Formula	Symmetry	System	Theory	Remark	Result
MoP	P-6m2	free-standing 3.02 nm thick (0001) film, 19 atomic layers, both faces Mo-terminated, with 5.5 O atoms/nm² adsorbed in an ordered layer on the top face, 300 K, current along [1-100]	RPBE on rescaled r²SCAN geometries	not checked against measurements	ballistic conductance per unit width at E − E_F = -0.2 eV 21.9 G₀/nm; ballistic conductance per unit width at E − E_F = -0.1 eV 22.1 G₀/nm; ballistic conductance per unit width at E − E_F = +0.1 eV 20.8 G₀/nm; ballistic conductance per unit width at E − E_F = +0.2 eV 20.2 G₀/nm
bare Ru(0001) surface	-	band of the symmetric N-C stretch of CH3 bonded to N (4 modes per cell) at the reacting site after the step Hf(NMe2)4 → Hf(NMe2)3* + NMe2*, supercell cross-section 1.0 nm²	PBEsol	such values missed their lab check in r2SCAN+rVV10; the product may have lower forms	intensity-weighted ⟨ν̃_harm⟩ 954 1/cm
interstitial O near the interface of amorphous HfO2 on amorphous InGa3Zn2O8	-	1.0 Å into the amorphous InGa3Zn2O8 from interface 2, bonded to 1 Hf + 1 In + 2 O at charge +2, bonded to 2 Hf + 1 In at charge -2	r²SCAN	one site in one model; a metastable level in HSE06; the glass itself may hold the carrier; the defect moves or rebonds away from this site; the same calculation in HSE06 missed its lab check	0/-1 trap level above the valence band edge of amorphous InGa3Zn2O8 1.66 eV
surface-hydroxylated m-ZrO2(-111) (4.5 OH_br/nm²)	-	surface O atom (bonded to 3 Zr, and to Mg of the adsorbate; 0.8 Å below the adsorbate-free surface's top heavy atom) beside intact adsorbed MgCp2, coverage 0.75 × 10¹⁴ cm⁻²	r²SCAN+rVV10	partly dissociated, with a bond stretched by over 18%; a bond of the surface opens	shortest O–Zr bond length 2.21 Å; O-Zr bond length (max) 2.27 Å; d(O–Mg_ads) 2.10 Å